DFT results

Sc4GaAl3N8 (Cm), Mg substituting for Sc (site 4 of 4), 1 in 8 / hybrid DFT (HSE06) (remark: doubtful: it includes the strain energy of another functional's geometry) / substitutional energy: 4.34 eV
KInH (#166), Na dopant on a K site, 1 out of 8 / DFT (r2SCAN) / substitutional energy: 0.40 eV
orthorhombic calcium zirconate (#62), K dopant on a Zr site, 1 out of 8 / r2SCAN+D3(BJ)-ATM (remark: doubtful: it includes the strain energy of another functional's geometry) / substitutional energy: 13.73 eV
GaBP₂ (#115), Se dopant on a P site, 1 out of 16 / DFT-PBEsol / substitutional energy: 1.03 eV
BaMnGa₂Ge (#10), Cd dopant on a Ga site, 1 out of 12 / PET-OMat-S (machine-learned potential) / substitutional energy: 0.45 eV
Mg₄La₂AuAg (#38), Sn dopant on a Mg site (next to 2 Ag, 1 Au, 5 La and 4 Mg), 1 out of 16 / DFT-PBEsol / substitutional energy: -0.73 eV
wurtzite boron phosphide, Li dopant on a B site, 1 out of 24 / r2SCAN+rVV10 / substitutional energy: 3.80 eV
HfTaSSe₃ (#156), I dopant on a S site, 1 out of 4 / DFT (r2SCAN) (remark: doubtful: it includes the strain energy of another functional's geometry) / substitutional energy: 0.05 eV
InSnTe, Ga dopant on a Sn site in a sheet, 1 out of 8 / hybrid DFT (HSE06) (remark: doubtful: it includes the strain energy of another functional's geometry) / substitutional energy: 0.30 eV
M-type lutetium tantalate, Ru dopant on a Lu site, 1 out of 4 / hybrid DFT (HSE06) / substitutional energy: 9.07 eV
Mg2PtPd (Cmmm), Ni substituting for Pt, 1 in 8 / hybrid DFT (HSE06) / substitutional energy: 1.69 eV
delafossite AgInO2 (R-3m), Sb substituting for In, 1 in 7 / hybrid DFT (HSE06) / substitutional energy: 1.88 eV
ZnInGa₃ (#1), Cd dopant on a Zn site, 1 out of 5 / SCAN+rVV10 (remark: doubtful: it includes the strain energy of another functional's geometry) / substitutional energy: 0.17 eV
W₃Mo₂S₇Se₃ (#8), P dopant on a S site (site 5 of 7), 1 out of 14 / PET-OMat-S+D3(BJ) (machine-learned potential) / substitutional energy: 1.46 eV
TiAl₂ (#141), Pd dopant on a Ti site, 1 out of 8 / DFT (r2SCAN) / substitutional energy: 0.22 eV
hexagonal mercuric oxide, Se dopant on an O site, 1 out of 12 / MACE-MPA-0+D3(BJ) (machine-learned potential) / substitutional energy: 0.97 eV
anatase titanium dioxide, K dopant on a Ti site, 1 out of 10 / hybrid DFT (HSE06) (remark: doubtful: it includes the strain energy of another functional's geometry) / substitutional energy: 12.86 eV
dicobalt boride (#140), Al dopant on a B site, 1 out of 8 / r2SCAN+rVV10 / substitutional energy: 1.71 eV
Cs₂Al₂As₂O₉ (#2), P dopant on an As site, 1 out of 8 / r2SCAN+D3(BJ)-ATM (remark: doubtful: the cell isn't fully relaxed) / substitutional energy: -4.05 eV
indium bismuthide (#129), As dopant on a Bi site, 1 out of 16 / DFT (r2SCAN) (remark: doubtful: it relaxed to a cell whose proportions differ from the given one's by over 8%) / substitutional energy: 0.00 eV
AgNCO (#11), Ru dopant on an Ag site, 1 out of 8 / rVV10 / substitutional energy: 2.66 eV
LaSc₂O₄ (#141), Lu dopant on a Sc site, 1 out of 8 / mBEEF (remark: doubtful: it includes the strain energy of another functional's geometry) / substitutional energy: 0.24 eV
LiNbO3-type zinc metatitanate (#161), Na dopant on a Zn site, 1 out of 8 / hybrid DFT (HSE06) (remark: doubtful: it includes the strain energy of another functional's geometry) / substitutional energy: 2.28 eV
211 MAX phase vanadium aluminum carbide, Ge dopant on a C site, 1 out of 8 / OFR2 (remark: doubtful: it includes the strain energy of another functional's geometry) / substitutional energy: 5.10 eV